Simulation summary

When the Rh interstitial (Rh_i) in monoclinic HfO2 (space group P21/c, #14) (charge 0, spin 1/2, about C1 symmetry, nucleus: Rh with 5 O at 2.11 to 2.44 Å and 2 Hf at 2.46 to 2.52 Å, part of the defect and with the most spin) is calculated with PBEsol on HSE06 geometries (remark: this charge is never the stable one), the net spin on the atom (in its Voronoi cell) is 0.696 electrons.

We ran r²SCAN on HSE06 geometries on the Be-Sc pair (Be_Si–Sc_Si) in 4H-SiC (4H polytype, charge 0, spin 1/2, on the quasi-cubic site of Si and the quasi-cubic site of Si, about C1 symmetry, nucleus: C with 1 C at 1.50 Å, 1 Be at 1.89 Å, 2 Si at 1.95 Å and 1 Sc at 2.40 Å, 1.5 Å from the atom with the most spin) and found that its net spin on the atom (in its Voronoi cell) is 0.227 electrons.